DFT results

Formula  Case  Functional  Remark  Result
alpha-AlF3  substitutional tantalum impurity at the aluminum site  DD-RSH-CAM  -  shortest Ta–F bond length, q = -1 1.91 Å; distance of the Ta atom from the lattice site, charge -1 0.60 Å; shortest Ta–F bond length, q = -2 2.01 Å; distance of the Ta atom from the lattice site, charge -2 0.60 Å
tetragonal MgF2  substitutional tantalum impurity at the magnesium site  r²SCAN  -  shortest Ta–F bond length, q = +3 1.93 Å; distance of the Ta atom from the lattice site, charge +3 0.49 Å; shortest Ta–F bond length, q = +1 2.05 Å; distance of the Ta atom from the lattice site, charge +1 0.01 Å; shortest Ta–F bond length, q = 0 2.15 Å; distance of the Ta atom from the lattice site, charge 0 0.00 Å
fluorite CaF2  substitutional tantalum impurity at the calcium site  DD-RSH-CAM  this charge state isn't settled  shortest Ta–F bond length, q = +3 1.97 Å; distance of the Ta atom from the lattice site, charge +3 0.04 Å; shortest Ta–F bond length, q = +2 2.05 Å; distance of the Ta atom from the lattice site, charge +2 0.01 Å; shortest Ta–F bond length, q = +1 2.19 Å; distance of the Ta atom from the lattice site, charge +1 0.00 Å